In-Ga-O in the amorphous phase (In:Ga at. ratio 1:5), Ga atom (bonded to 4 O at 1.82 to 1.90 Å), defect-free, melt-quenched sample 3 / LAK on r2SCAN geometries (remark: such values missed their lab check; a learned potential made the glass) / ⁷¹Ga QCC (C_Q) 10.8 MHz